Simulation summary

formula	system	functional	remark	result
amorphous SiO2 surface bearing 4.1 OH groups per nm²	reaction O-SiH2(NHtBu)* + H2O → O-SiH2(OH)* + tBuNH2 (co-reactant's ligand exchange; following O-H* + SiH2(NHtBu)2 → O-SiH2(NHtBu)* + tBuNH2; the grafted Si is bonded to one O of the surface), surface cell area 1.45 nm²	RPBE//r2SCAN+rVV10	r2SCAN+rVV10 missed its lab check on barriers; a higher saddle may lie on the way; one patch of a glass that a learned potential made; the by-product is still bonded	ΔE‡_rev (adsorbed products) -0.11 eV
AlMe3 adsorbed on Cu(100), with half a layer of Cl in fourfold hollows (c(2×2))	molecular adsorbate, areal density 0.99 nm⁻²	r2SCAN+rVV10	-	shortest Al_ads–Cl_surf bond distance 2.75 Å
amorphous InGaZnO4 of low density (5.53 g/cm³)	O atom (bonded to 3 In; 3.28 Å from the defect) at interstitial H (charge +1; as a hydroxyl; nearest metals Zn at 2.5 Å, Zn at 2.5 Å, In at 2.8 Å, Zn at 3.4 Å and In at 3.5 Å)	r2SCAN meta-GGA	not checked against measurements; a learned potential made the glass; without the cell's charged background, about 0.2 eV higher per unit of positive charge; with the core hole its sign may differ	ΔEB(O 1s, initial state) with respect to the pristine-film O average -0.39 eV; O 1s binding energy shift in the initial-state approximation, relative to the same atom without the defect 0.08 eV
lone Cu adatom on the Ti-alloyed Mo(110) surface, with Ti in 25% of top-layer sites	-	RPBE	not checked against measurements; the added element's arrangement is assumed	Ed (hopping, easiest direction) 0.357 eV
individual indium atom adsorbed on Si(111) whose outermost atoms are each terminated by one hydrogen atom	-	transition-state theory on PBEsol with r2SCAN+rVV10's prefactor	the same calculation in r2SCAN+rVV10 missed its lab check on barriers; a lower site between the capping atoms may have been missed	k_hop per path along the easiest direction (T = 25 °C) 1.1e+10 s⁻¹; k_hop per path along the easiest direction (T = 100 °C) 2.7e+10 s⁻¹
amorphous indium gallium zinc oxide with an atomic ratio of In:Ga:Zn = 4:1:1	O atom (bonded to 2 In and 2 Ga; 3.66 Å from the defect) at an O vacancy holding one H (charge +1; as H on metal; the missing O was bonded to 2 In, 1 Ga and 1 Zn; nearest metals Ga at 2.0 Å, Zn at 2.2 Å, In at 2.4 Å, In at 2.6 Å and In at 2.8 Å)	HSE06 on r2SCAN geometries	such values missed their lab check; a learned potential made the glass	C_Q (e²qQ/h) of ¹⁷O 2.87 MHz
N2O adsorbed on hydroxylated monoclinic HfO2(-111), with 2.3 terminal OH, 2.3 bridging OH and 2.3 H2O per nm²	coverage 0.76 per nm², intact	r2SCAN+rVV10	-	shortest O_ads–Hf_surf bond distance 2.59 Å; largest change in N-O bond length on adsorption 0.014 Å; largest change in N-N bond length on adsorption -0.008 Å
Cu diffusion in bulk hcp Ru	-	r2SCAN meta-GGA	this method missed its lab check	energy of substitutional Cu relative to the lowest-energy Cu configuration there 0.00 eV; energy of substitutional Cu paired with an Ru-site vacancy, relative to the lowest-energy Cu state there 2.62 eV